DFT (r2SCAN) run on underdense amorphous InGaZnO₄ of density 5.24 g/cm³, Ga atom (neighbours O at 1.80, 1.85, 1.86 and 1.87 Å; nearest metal Zn at 2.98 Å; 2.5 Å from the defect) at interstitial H (charge +1; as a hydroxyl; nearest metals Ga at 2.4 Å, Ga at 2.5 Å, Zn at 2.9 Å, Zn at 3.1 Å and Ga at 3.2 Å) (remark: not checked against measurements; a learned potential made the glass; without the cell's charged background, about 0.2 eV higher per unit of positive charge; with the core hole its sign may differ) finished: initial-state Ga 1s binding-energy shift (relative to its element's mean in the defect-free film) = 0.04 eV, initial-state Ga 1s binding-energy shift (relative to the same atom without the defect) = 0.44 eV